Computed values

## Fe4Ni5 (I4/mmm, tetragonal)
DFT (r2SCAN) results
average DOS within approximately ±0.2 eV of the Fermi level: 0.872 states/eV per atom
spin polarisation of the electronic states near the Fermi level: -68.64 %
largest atomic spin magnetic moment: 3.051 μB

## ZrTa2W (P4/mmm, tetragonal)
HISS results
average DOS within approximately ±0.2 eV of the Fermi level: 1.038 states/eV per atom
average Fermi velocity: 4.685 10⁵ m/s

## CdSe (Fm-3m, cubic), +2% (001) biaxial strain
WC results
average DOS within approximately ±0.2 eV of the Fermi level: 0.314 states/eV per atom
average Fermi velocity: 3.999 10⁵ m/s

## ScAuGaAl4 (P4/mmm, tetragonal)
DFT-PBEsol results
average DOS within approximately ±0.2 eV of the Fermi level: 0.381 states/eV per atom